DFT results

monoclinic Ba6 Br1 I3 Si2 (space group C2/m, no. 12) by r2SCAN+rVV10 => plasma energy 0.42 eV, Fermi-surface rms average of vF 1.47 ×10⁵ m/s, ρ0λ product 471 ×10⁻¹⁶ Ω m², smallest intraband plasma frequency 0.08 eV, largest intraband plasma frequency 0.58 eV, ρλ product along the best axis 247 ×10⁻¹⁶ Ω m²
rhombohedral Bi1 Cs1 K1 Li1 (space group R3m, no. 160) by r2SCAN+rVV10 => conduction-band effective mass parallel to the ab plane 0.12 m0, effective mass of electrons along the crystallographic c axis 0.19 m0
orthorhombic Br4 Tl2 V1 (space group Pbam, no. 55) by HSE => theoretical electronic band gap 1.96 eV
orthorhombic S1 Sn1 (space group P212121, no. 19) by r2SCAN+rVV10 => 5s-projected electron count per Sn site in the occupied bands 1.8, tin 5s band centre (filled states only, valence band top at zero) -5.43 eV, 5p-projected electron count per Sn site in the occupied bands 1.8, 3p-projected electron count per S site in the occupied bands 4.6, sulfur 3p band centre (filled states only, valence band top at zero) -2.89 eV
Fe2RhAu (space group Pmmm) by r²SCAN => magnetization M 1.79 Bohr magnetons per atom
tetragonal Co1 Fe1 P2 Sr1 (space group I-4m2, no. 119) by r²SCAN => absorptive part of the interband relative permittivity at 3 eV 6.8, absorptive part of the interband relative permittivity at 5 eV 8.2
MgCoRhGa (space group F-43m) by r²SCAN => plasma energy 4.68 eV, Fermi-surface rms average of vF 6.61 ×10⁵ m/s, ρ0λ product 15.0 ×10⁻¹⁶ Ω m²
tetragonal Al1 Pd4 Pt4 (space group I4/mmm, no. 139) by r²SCAN => real part of the relative permittivity at 633 nm -13, Im(ε) at 633 nm 21
monoclinic Cl8 Rb1 Ta1 Tl2 (space group P2/m, no. 10) by r2SCAN+rVV10 => hole effective mass at 5° from [101] 0.99 m0, hole effective mass along the b axis 1.2 m0, hole effective mass at 18° from [10−1] 11 m0
orthorhombic Ca7 Ge1 N2 Sn2 (space group Cmmm, no. 65) by r²SCAN => L* 69, a* 1, CIELAB b* -1, CIE 1976 a,b chroma 2
monoclinic Br4 Cs1 Hg1 Tl1 (space group P21/m, no. 11) by r2SCAN+rVV10 => theoretical SOC-corrected minimum direct gap 2.71 eV
monoclinic La1 O7 U2 (space group P21/m, no. 11) by r2SCAN+U => electron DOS effective mass 6.4 m0, electron effective density of states (Nc) at room temperature 4.1e+20 per cm³, energy separation to the next conduction band of the same spin 0.00 eV, separation between the spin-up and spin-down conduction band minima 0.07 eV, hole effective mass 3.7 m0, m*_DOS,h 2.6 m0
tetragonal Al2 Ca1 Y2 (space group P4/mbm, no. 127) by r²SCAN => ΔEf -0.33 eV per atom
monoclinic C6H8Cl4N4Pd (space group P21/c, no. 14) by r2SCAN+rVV10 => conduction-band effective mass 1.10 m0
Y4Mg3Cu2 (space group C2/m) by r²SCAN => plasma energy 2.32 eV, Fermi-surface rms average of vF 2.74 ×10⁵ m/s, ρ0λ product 28.1 ×10⁻¹⁶ Ω m², smallest intraband plasma frequency 2.01 eV, largest intraband plasma frequency 2.77 eV, ρλ product along the best axis 22.5 ×10⁻¹⁶ Ω m²
tetragonal Ba4 In3 Zn1 (space group P4/mmm, no. 123) by r²SCAN => absorptive part of the interband relative permittivity at 3 eV 3.7, absorptive part of the interband relative permittivity at 5 eV 3.4
monoclinic In1 O12 P2 S1 Ta1 (space group Cc, no. 9) by r²SCAN => electron DOS effective mass 4.8 m0, electron effective density of states (Nc) at room temperature 2.6e+20 per cm³, energy separation to the next conduction band 0.09 eV, hole effective mass 24 m0, m*_DOS,h 19 m0, valence-band effective DOS at room temperature 2e+21 per cm³
monoclinic Mg1 Mn1 Mo2 N4 (space group P2/c, no. 13) by r²SCAN => bulk modulus K 255 GPa
orthorhombic Mo1 Nb1 V2 (space group Pmma, no. 51) by r²SCAN => absolute value of the nuclear quadrupole coupling constant of molybdenum 2.29 MHz, maximum molybdenum nuclear quadrupole resonance (NQR) frequency 0.620 MHz
orthorhombic C1 Mn5 Si1 (space group Cmcm, no. 63) by r²SCAN => DOS(EF) 0.56 per eV per atom
monoclinic Cu3 O16 P4 Sr3 (space group C2/c, no. 15) by r²SCAN => electron DOS effective mass 12 m0, electron effective density of states (Nc) at room temperature 1e+21 per cm³, energy separation to the next conduction band of the same spin 0.00 eV, hole effective mass 4.5 m0, m*_DOS,h 7.0 m0, valence-band effective DOS at room temperature 4.7e+20 per cm³
monoclinic Mg5 Sb3 (space group Cm, no. 8) by r2SCAN+rVV10 => energy above the convex hull 113 meV/atom, cohesive energy (E_coh) 2.53 eV per atom, ρ 3.67 g/cm³, ΔHf (incl. SOC) -0.348 eV per atom
triclinic Cu1 Fe2 O12 V3 (space group P-1, no. 2) by r2SCAN+U => normalized volume derivative of the magnetic moment, (V/M)(dM/dV) 0.05, modulus of hydrostatic compression 69.8 GPa
rhombohedral Pu1 Rb4 S8 Sm3 (space group R-3m, no. 166) by r2SCAN+rVV10 shifted to the HSE06 gap => ordinary-ray index of refraction at a wavelength of 589 nm 2.25, refractive index along the c axis at 589 nm 2.09